formula & case & theory & remark & internuclear distance of the carbon-hydrogen bond [Å] & minimum C–C bond length [Å] & largest bond length d(C–C) [Å] & height z (z = 0 at the top heavy atom of the adsorbate-free surface) [Å] \\
\hline
dehydrated a-SiO2 surface carrying free OH groups (1.4 per nm²) alongside strained, exposed Si atoms & C atom (in C5H7O2; bonded to H and 2 C) of reacted acetylacetone (enol) (split into C5H7O2 (on Si) and H (on O)), adsorbate coverage of 0.69 per nm² & r2SCAN+rVV10 & one small patch, and a learned potential made the glass; the surface is metastable, as it has a lower form; other products may be lower & 1.08 & 1.38 & 1.41 & 0.9 \\